First-principles data

Task: estimate the r²SCAN+rVV10 result for tetragonal B2AsP (I-42d, No. 122) (gap: HSE06, wavelength: 589, thickness: 500).
Answer: computed Kane energy at the minimum direct band gap 0.00 eV

Task: estimate the DFT-r2SCAN result for tetragonal CuGaCl4 (P-42c, No. 112) (gap: HSE06, wavelength: 193, thickness: 500).
Answer: computed Kane energy at the minimum direct band gap 0.02 eV